Q: What does MACE-MPA-0 (machine-learned potential) give for Au7Cu2In2 in Immm?
A: The lowest optical phonon at the zone centre (negative if imaginary) is 35.65 cm⁻¹.

Q: What does r²SCAN give for Bi$_{2}$S$_{3}$ in Pccn, no. 56 (biaxially strained by +2.4% in the (001) plane) (remark: doubtful)?
A: The hole mass (harmonic mean over directions) is 1.149 m_e.